Simulation summary

compound; case; theory; remark; result
one Cu atom filling a single Co vacancy 4.3 Å beneath the Co/Si-terminated (100) facet of CoSi; -; rev-vdW-DF2; "this method missed its lab check on pure metals; the clean slab may be magnetic"; Cu-on-Co substitutional formation energy E_form with chemical potentials from the elemental solids (Co ferromagnetic) 1.25 eV
single Ga_Si defect 4.2 Å beneath the Si-terminated TaSi2(10-12) surface; -; BEEF-vdW on rescaled rev-vdW-DF2 geometries; the same calculation in rev-vdW-DF2 missed its lab check on pure metals; substitutional impurity formation energy (μ_Ga set by gaseous GaH3 minus 3/2 H2, μ_Si by bulk solid Si) -0.75 eV
single Rh_Si defect 0.6 Å beneath the Si-terminated (111) surface of C54-TiSi2; off-site relaxation of Rh, indices for a cell with a < b < c; r2SCAN+rVV10 on rescaled rev-vdW-DF2 geometries; "the same calculation in rev-vdW-DF2 missed its lab check on pure metals; the clean surface is partly reconstructed; metastable, as a structure with a displaced host atom lies lower"; "energy to replace one silicon atom with rhodium using the elemental solids as reservoirs 0.39 eV; solute segregation energy (zero at the corresponding site 4.4 Å deep, negative where this site is more stable) -0.08 eV"
single Hf_Si defect 4.5 Å beneath the Si-terminated CoSi2(111) surface; -; RPBE on rescaled rev-vdW-DF2 geometries; "the same calculation in rev-vdW-DF2 missed its lab check on pure metals; the thin clean slab is slightly more stable with its upper planes slid"; "energy to replace one silicon atom with hafnium using the elemental solids as reservoirs 0.41 eV; solute segregation energy (zero at the corresponding site 6.1 Å deep, negative where this site is more stable) -0.01 eV"
Si in place of one Mo atom 4.0 Å below the stepped Mo(321) surface; -; RPBE on rescaled rev-vdW-DF2 geometries; the same calculation in rev-vdW-DF2 missed its lab check on pure metals; energy to replace one molybdenum atom with silicon using the elemental solids as reservoirs -0.35 eV
Pt in place of one W atom 3.1 Å below the Si-terminated tetragonal WSi2(112) surface; -; RPBE on rescaled rev-vdW-DF2 geometries; the same calculation in rev-vdW-DF2 missed its lab check on pure metals; "energy to replace one tungsten atom with platinum using the elemental solids as reservoirs 0.50 eV; solute segregation energy (zero at the corresponding site 5.1 Å deep, negative where this site is more stable) -0.46 eV"
In in place of one Rh atom 3.7 Å below the Rh(100) surface; -; r2SCAN+rVV10 on rescaled rev-vdW-DF2 geometries; the same calculation in rev-vdW-DF2 missed its lab check on pure metals; substitutional impurity formation energy (μ_In set by gaseous InH3 minus 3/2 H2, μ_Rh by bulk solid Rh) -2.39 eV
S in place of one Si atom in the top plane of the Si-terminated PtSi(011) surface; axes b < a < c; RPBE on rescaled rev-vdW-DF2 geometries; "the same calculation in rev-vdW-DF2 missed its lab check on pure metals; metastable, as the impurity lies lower away from the site"; "formation energy of substitutional S on the Si site relative to H2S(g) − H2(g) and Si(s) 0.57 eV; solute segregation energy (zero at the corresponding site 5.1 Å deep, negative where this site is more stable) -1.72 eV"